Calculated properties

formula & symmetry & functional & normalized volume derivative of the magnetic moment, (V/M)(dM/dV) & bulk modulus −V(∂P/∂V) [GPa] \\
\hline
Sc2Mn12Si7 & P-6 & DFT (r2SCAN) & 1.36 & 84.8 \\
intermetallic Fe$_{2}$GaAl & P4/mmm & DFT (r2SCAN) & 0.77 & 141 \\
Ba$_{2}$NiCoN$_{2}$ (barium nickel cobalt nitride) & Pmmm & DFT (r2SCAN) & 0.84 & 91.1 \\
intermetallic La$_{4}$Co$_{2}$Zn$_{3}$ & P2/m & DFT (r2SCAN) & 1.17 & 48.2 \\